First-principles data

| Compound | Space group | System | Functional | Closest carbon–zinc distance, charge state +1 [Å] | Closest carbon–zinc distance, charge state 0 [Å] | Closest carbon–zinc distance, charge state -1 [Å] | Closest carbon–zinc distance, charge state -2 [Å] |
|---|---|---|---|---|---|---|---|
| ZnTe | F-43m | interstitial C | HSE06 | 1.91 | 1.96 | 1.91 | 1.95 |